First-principles data

[HSE06] Hf2GaN [P6_3/mmc], (10-10) slab, t_film = 8.3 Å: DOS within ~0.2 eV of EF = 0.361 states/eV per atom
[TASK] SrAu2ZnGa [I-4m2]: theoretical energy band gap = 0.0 eV
[r2SCAN] CrRh2Te4 [C2/m], (110) surface, 7.5 Å film: work function φ = 4.8 eV
[PBEsol] Mg2HfGeO6 [R3]: E_f = -2.7 eV per atom
[r2SCAN] Pb2SeTe [C2/m]: E_f = -0.6 eV per atom
[r2SCAN] TaWMoSi6 [I4mm], neutral Si vacancy (next to 4 Mo, 5 Si and 1 W), 36-atom cell: average nearest-neighbor outward relaxation at the defect site = -0.016 Å, largest atomic shift in the host crystal = 0.129 Å
[r2SCAN] In3GaAs4 [Pm], neutral In vacancy (site 1 of 3), 32-atom cell: average nearest-neighbor outward relaxation at the defect site = -0.274 Å, largest atomic shift in the host crystal = 0.450 Å
[r²SCAN-L] LaAl [Cmcm], point defect Cd_Al (4-fold site), doped with 25% cadmium: DOS within ~0.4 eV of EF = 0.726 states/eV per atom
[r²SCAN+SOC] CaHf4S8 [R-3m], point defect V_Hf^{×} (site 2 of 2), 26-atom cell, chemical potentials of the pure elements (remark: doubtful: it includes the strain energy of another functional's geometry): formation energy = 5.7 eV
[r2SCAN] Ga8N3P3Sb2 [Pm]: lattice parameter a = 6.826 Å, lattice parameter b = 3.810 Å, lattice constant c = 12.39 Å
[HSE06] Hf4ZnAlN2 [P-6m2], (11-20) slab, t_film = 4.8 Å: work function φ = 3.6 eV
[PBEsol] Mn2Fe3Ni2 [C2/m], (100) slab, t_film = 4.9 Å (remark: not the ground state): net magnetization = 1.2 μB/atom
[r2SCAN] In7P5Sb2 [P1]: lattice parameter a = 4.307 Å, lattice parameter b = 7.440 Å, lattice constant c = 12.92 Å
[rMS-RPBEl] NaN3 [R-3m], (10-10) surface, 5.3 Å film: theoretical lowest direct bandgap = 2.030 eV
[r2SCAN] TaCoNiSi3 [R3m], Mn substituting for Co, 1 in 4: DOS within ~0.4 eV of EF = 0.259 states/eV per atom
[optB88-vdW] RhSn2 [I4/mcm], point defect Ge_Sn, substitution level 1/16: DOS within ~0.4 eV of EF = 0.392 states/eV per atom
[PET-OMAD-S (machine-learned potential)] Zn2PSb2As [Cc]: atomic volume = 25 Å³/atom
[PBEsol] NbMo7 [R-3m]: DOS within ~0.4 eV of EF = 0.553 states/eV per atom
[r²SCAN+D3(BJ)] In5Ga3P4As4 [Cm]: theoretical width of the largest electronic gap close to EF = 0.751 eV, theoretical HOMO-LUMO energy gap ΔEHL = 0.751 eV
[r²SCAN+rVV10] Y4Ni3Bi8 [P-4m2], point defect Bi_Ni^{×} (site 3 of 3), 30 atoms/cell (remark: doubtful): DOS within ~0.4 eV of EF = 0.471 states/eV per atom
[optB88-vdW] RhPd2Cu5 [I4/mmm]: DOS within ~0.4 eV of EF = 0.867 states/eV per atom
[HSE06] LaAg8Zn4 [C2/m], point defect Ag_Zn^{×}, 26-atom cell, chemical potentials of the pure elements (remark: doubtful: it includes the strain energy of another functional's geometry): formation energy = 0.4 eV
[LDA] Co3Cu5 [R-3m], point defect Pd_Cu (next to 6 Co and 6 Cu), doped with 20% palladium: DOS within ~0.4 eV of EF = 0.921 states/eV per atom, spin polarisation in the vicinity of the Fermi level = -58.65 %, net magnetic moment of the simulation cell (spin only) = 5.149 μ_B, maximum atom-resolved spin moment = 1.654 μ_B
[PBEsol] RbNaMgO2 [C2/c] (remark: doubtful): harmonic mean of the directional hole effective masses = 5.616 m_e
[HSEsol] YSeF [P4/nmm]: theoretical energy band gap = 1.7 eV
[MACE-MPA-0 (machine-learned potential)] BaZn3P3 [Pm-3n], point defect V_P^{×}, 28-atom cell, chemical potentials of the pure elements: formation energy = 0.7 eV
[PET-OMat-S (machine-learned potential)] In [P6_3/m], (11-20) slab, t_film = 8.8 Å: surface formation energy = 0.3 J m-2 [measured: In (I4/mmm): mean surface energy = 0.63 J/m² (generally measured just below the melting point)]
[PBEsol] ordered LaGa0.8Al0.2 [P4/mmm], (101) slab, t_film = 10.9 Å: DOS within ~0.2 eV of EF = 0.801 states/eV per atom
[rVV10] Hf2ZrS3Se3 [P31m]: B0 = 37 GPa
[PBEsol] CoAg2Cu [R3m], (11-20) slab, t_film = 5.4 Å: surface formation energy = 1.4 J m-2
[PBEsol] Ca3Hf2SnN6 [C2/m]: CBM effective mass = 0.36 m_e
[PBEsol] ScHfTaO6 [P4_2nm] (remark: without LO-TO splitting): top zone-centre optical mode = 821 cm-1